Calculated properties

## BiGaO3 (Pcca)
HSE06 (on a learned potential's structures, which DFT didn't relax again where its forces were small, with any size correction from that potential's own relaxations, and in HSE06's lattice) results
HSE06 migration barrier of interstitial Cu along the lowest-energy path: 0.366 eV

## Sc2MoO6 (P321), ion: Cu, by: interstitial, directions: 1
a search for hops corrected in HSE06 (with a learned potential, which alone relaxed some or all structures) results
remark: here with no correction for the supercell's size
HSE06 migration barrier of interstitial Cu along the lowest-energy path: 0.418 eV

## Ca₄Ta₆O₁₉ (I23, no. 197)
HSE06 (on a learned potential's structures, which DFT didn't relax again where its forces were small, with any size correction from that potential's own relaxations, and in HSE06's lattice) results
remark: here with no correction for the supercell's size
HSE06 migration barrier of interstitial Cu along the lowest-energy path: 1.119 eV

## BaY2PtO5 (P4/mbm), ion: Cu, by: interstitial, directions: 1
a search for hops corrected in HSE06 (with a learned potential, which alone relaxed some or all structures) results
remark: here with no correction for the supercell's size
HSE06 migration barrier of interstitial Cu along the lowest-energy path: 0.461 eV

## In₃GaO₆ (Ia-3, no. 206), ion: Cu, by: interstitial, directions: 1
HSE06 (on a learned potential's structures, which DFT didn't relax again where its forces were small, with any size correction from that potential's own relaxations, and in HSE06's lattice) results
HSE06 migration barrier of interstitial Cu along the lowest-energy path: 0.801 eV

## LaTmO3 (Pnma)
a search for hops corrected in HSE06 (with a learned potential, which alone relaxed some or all structures) results
HSE06 migration barrier of interstitial Cu along the lowest-energy path: 0.317 eV

## Ba₂MgMoO₆ (Fm-3m, no. 225), ion: Cu, by: interstitial, directions: 1
a search for hops corrected in HSE06 (with a learned potential, which alone relaxed some or all structures) results
remark: here with no correction for the supercell's size
HSE06 migration barrier of interstitial Cu along the lowest-energy path: 0.315 eV

## Sm₂MnRhO₆ (P2₁/c, no. 14)
HSE06 (on a learned potential's structures, which DFT didn't relax again where its forces were small, with any size correction from that potential's own relaxations, and in HSE06's lattice) results
HSE06 migration barrier of interstitial Cu along the lowest-energy path: 1.009 eV

## columbite MgNb₂O₆, ion: Cu, by: interstitial, directions: 1
HSE06 (on a learned potential's structures, which DFT didn't relax again where its forces were small, with any size correction from that potential's own relaxations, and in HSE06's lattice) results
HSE06 migration barrier of interstitial Cu along the lowest-energy path: 0.259 eV

## GeSiO₄ (I-4, no. 82)
HSE06 (on a learned potential's structures, which DFT didn't relax again where its forces were small, with any size correction from that potential's own relaxations, and in HSE06's lattice) results
HSE06 migration barrier of interstitial Cu along the lowest-energy path: 0.193 eV

## cubic spinel ZnGa₂O₄
a search for hops corrected in HSE06 (with a learned potential, which alone relaxed some or all structures) results
remark: here with no correction for the supercell's size
HSE06 migration barrier of interstitial Cu along the lowest-energy path: 0.224 eV

## MgZr₂O₅ (Cmcm, no. 63), ion: Cu, by: interstitial, directions: 1
a search for hops corrected in HSE06 (with a learned potential, which alone relaxed some or all structures) results
HSE06 migration barrier of interstitial Cu along the lowest-energy path: 1.124 eV

## SnGe₃O₈ (P3₂21, no. 154)
a search for hops corrected in HSE06 (with a learned potential, which alone relaxed some or all structures) results
HSE06 migration barrier of interstitial Cu along the lowest-energy path: 0.161 eV

## Sr₂Ti₃O₈ (C2/m, no. 12)
HSE06 (on a learned potential's structures, which DFT didn't relax again where its forces were small, with any size correction from that potential's own relaxations, and in HSE06's lattice) results
remark: here with no correction for the supercell's size
HSE06 migration barrier of interstitial Cu along the lowest-energy path: 0.898 eV

## ZnWO₄ (P2/c, no. 13)
a search for hops corrected in HSE06 (with a learned potential, which alone relaxed some or all structures) results
HSE06 migration barrier of interstitial Cu along the lowest-energy path: 0.239 eV

## CdCN₂ (R-3m, no. 166)
a search for hops corrected in HSE06 (with a learned potential, which alone relaxed some or all structures) results
remark: here with no correction for the supercell's size
HSE06 migration barrier of interstitial Cu along the lowest-energy path: 0.623 eV

## Ca₂TaMoO₆ (P2₁/m, no. 11)
a search for hops corrected in HSE06 (with a learned potential, which alone relaxed some or all structures) results
HSE06 migration barrier of interstitial Cu along the lowest-energy path: 0.699 eV

## Ruddlesden-Popper Ba₂SnO₄ (I4/mmm, no. 139), ion: Cu, by: interstitial, directions: 1
a search for hops corrected in HSE06 (with a learned potential, which alone relaxed some or all structures) results
remark: here with no correction for the supercell's size
HSE06 migration barrier of interstitial Cu along the lowest-energy path: 0.598 eV

## orthorhombic CaZrO3 (Pnma), ion: Cu, by: interstitial, directions: 1
a search for hops corrected in HSE06 (with a learned potential, which alone relaxed some or all structures) results
HSE06 migration barrier of interstitial Cu along the lowest-energy path: 0.45 eV

## inverse trirutile Cr₂WO₆
HSE06 (on a learned potential's structures, which DFT didn't relax again where its forces were small, with any size correction from that potential's own relaxations, and in HSE06's lattice) results
HSE06 migration barrier of interstitial Cu along the lowest-energy path: 0.418 eV

## Al4GeO8 (C2/m)
a search for hops corrected in HSE06 (with a learned potential, which alone relaxed some or all structures) results
HSE06 migration barrier of interstitial Cu along the lowest-energy path: 0.017 eV

## Zn₃WN₄ (Pmn2₁, no. 31)
HSE06 (on a learned potential's structures, which DFT didn't relax again where its forces were small, with any size correction from that potential's own relaxations, and in HSE06's lattice) results
HSE06 migration barrier of interstitial Cu along the lowest-energy path: 0.559 eV

## InGa2N3 (Cmc21)
a search for hops corrected in HSE06 (with a learned potential, which alone relaxed some or all structures) results
HSE06 migration barrier of interstitial Cu along the lowest-energy path: 0.938 eV

## pyrochlore La2Ti2O7 (Fd-3m)
a search for hops corrected in HSE06 (with a learned potential, which alone relaxed some or all structures) results
HSE06 migration barrier of interstitial Cu along the lowest-energy path: 1.465 eV

## Mg₂VO₃ (P-3m1, no. 164)
HSE06 (on a learned potential's structures, which DFT didn't relax again where its forces were small, with any size correction from that potential's own relaxations, and in HSE06's lattice) results
HSE06 migration barrier of interstitial Cu along the lowest-energy path: 0.187 eV

## Mg₂Mn₃O₈ (P6₃mc, no. 186)
HSE06 (on a learned potential's structures, which DFT didn't relax again where its forces were small, with any size correction from that potential's own relaxations, and in HSE06's lattice) results
HSE06 migration barrier of interstitial Cu along the lowest-energy path: 1.241 eV

## Y3Fe5O12 (Ia-3d)
a search for hops corrected in HSE06 (with a learned potential, which alone relaxed some or all structures) results
HSE06 migration barrier of interstitial Cu along the lowest-energy path: 0.415 eV

## MgVO₃ (Cmcm, no. 63)
HSE06 (on a learned potential's structures, which DFT didn't relax again where its forces were small, with any size correction from that potential's own relaxations, and in HSE06's lattice) results
remark: here with no correction for the supercell's size
HSE06 migration barrier of interstitial Cu along the lowest-energy path: 0.165 eV

## LaGeSbO6 (P312)
HSE06 (on a learned potential's structures, which DFT didn't relax again where its forces were small, with any size correction from that potential's own relaxations, and in HSE06's lattice) results
HSE06 migration barrier of interstitial Cu along the lowest-energy path: 0.538 eV

## Gd₃GaO₆ (Cmc2₁, no. 36), ion: Cu, by: interstitial, directions: 1
a search for hops corrected in HSE06 (with a learned potential, which alone relaxed some or all structures) results
HSE06 migration barrier of interstitial Cu along the lowest-energy path: 0.572 eV

## ZnNiO₂ (R-3m, no. 166)
HSE06 (on a learned potential's structures, which DFT didn't relax again where its forces were small, with any size correction from that potential's own relaxations, and in HSE06's lattice) results
HSE06 migration barrier of interstitial Cu along the lowest-energy path: 0.13 eV

## BaGaN (P4/nmm), ion: Cu, by: interstitial, directions: 1
a search for hops corrected in HSE06 (with a learned potential, which alone relaxed some or all structures) results
remark: here with no correction for the supercell's size
HSE06 migration barrier of interstitial Cu along the lowest-energy path: 0.968 eV